First-principles data

PrAlSn [I4₁md, #109], ε_biax = +3% in the (001) plane, all other strains zero / PBE / mean nearest-neighbor separation 2.932 angstrom / minimum first-shell distance around Al 2.644 angstrom / longest center-to-vertex distance in the Al coordination polyhedron 2.666 angstrom
NaVS2 [P-3m1] / PBE / heat of formation -1.0 eV atom⁻¹
PbGe2C [P3m1], -3% biaxial strain in the (0001) plane / LDA / computed bandgap 0.0 eV
ordered Sc₀.₅Al₀.₅N [P4/mmm, #123], pressurized to 9 GPa / GW (G₀W₀@PBE) / computed bandgap 1.7 eV